r²SCAN+rVV10 gives one Kr atom in GeS2 (amorphous) (bottleneck of one cell, d(center–nearest atom) = 1.85 Å in the unperturbed host, guest–host d_min = 3.29 Å for Kr···S) (remark: a learned potential made the glass) a jump length across the barrier of 6.3 Å, a max. net displacement of a matrix atom in the diffusion jump of 0.7 Å, a single-hop migration barrier from the shallower site (coarser settings) of 0.56 eV and a saddle-point energy of that single hop relative to its lower-energy endpoint (lower-precision settings) of 0.74 eV.

r²SCAN+rVV10 gives one triplet O2 molecule in Ga2O3 (amorphous) (bottleneck of one cell, d(center–nearest atom) = 1.44 Å in the unperturbed host, guest–host d_min = 2.16 Å for O···Ga) (remark: a learned potential made the glass; bonds of the glass change; the search can miss sites where the gas takes an electron or reacts; the gas only turns or shifts at the saddle; the gas is partly an ion, which semilocal DFT favours; some of the gas's spin passes to the glass; the barrier is only a lower bound for its path; a lower path may be missing) a jump length across the barrier of 0.2 Å, a max. net displacement of a matrix atom in the diffusion jump of 1.3 Å, a single-hop migration barrier from the shallower site (coarser settings) of 0.22 eV and a saddle-point energy of that single hop relative to its lower-energy endpoint (lower-precision settings) of 0.74 eV.